Computed values

crystal & symmetry & functional & remark & ΔH$_{mix}$ relative to ZrMo$_2$N$_3$ (Cmc21) and ZrW$_2$N$_3$ (Cmc21) [meV per atom] \\
\hline
Zr2MoW3N6 & Cm & BLYP & doubtful: it includes the strain energy of another functional's geometry & -2.115 \\